With r²SCAN, we obtain for rhombohedral Np₂MnIr₃ in R3̄m a width of hyperbolic range of 0.00 eV and a mean interband ε2 from 800 to 2500 nm of 45.
Calculations on tetragonal Ti₂PdCu in I4/mmm with r²SCAN yield a width of hyperbolic range of 0.00 eV and a mean interband ε2 from 800 to 2500 nm of 35.
With r²SCAN, we obtain for PdGaSn in Pnma a width of hyperbolic range of 0.00 eV and a mean interband ε2 from 800 to 2500 nm of 38.
With r²SCAN+rVV10, we obtain for La4AsPSe2 in P2/m a width of hyperbolic range of 0.00 eV and a mean interband ε2 from 800 to 2500 nm of 1.7.
Calculations on tetragonal HoGa₆ in P4/nbm with r²SCAN yield a width of hyperbolic range of 0.00 eV and a mean interband ε2 from 800 to 2500 nm of 42.
Calculations on tetragonal Ca₂CuAu₄Ge₃ in P4̄m2 with r²SCAN yield a width of hyperbolic range of 0.00 eV and a mean interband ε2 from 800 to 2500 nm of 28.
Calculations on orthorhombic Nb₁₂RuAu₃ in Pmmm with r²SCAN yield a width of hyperbolic range of 0.00 eV and a mean interband ε2 from 800 to 2500 nm of 73.
Calculations on rhombohedral In₅Bi in R32 with r²SCAN yield a width of hyperbolic range of 0.00 eV and a mean interband ε2 from 800 to 2500 nm of 84.